The (10-10) surface of 2H-BaNiO3 in P63/mmc was studied in PET-MAD, where its E_ads(H₂O, molecular) (MLIP energies and geometries) equals -1.00 eV.

The (100) surface of Cu₄InMg in #216 was studied in PET-MAD, where its E_ads(H₂O, molecular) (MLIP energies and geometries) equals -0.95 eV.

Within PET-MAD, the (01-15) surface of Fe2Co2Al in R-3m is found to have an E_ads(H₂O, molecular) (MLIP energies and geometries) of -0.68 eV.

The (001) surface of HfNTa₂ in #129 was studied in PET-MAD, where its E_ads(H₂O, molecular) (MLIP energies and geometries) equals -0.72 eV.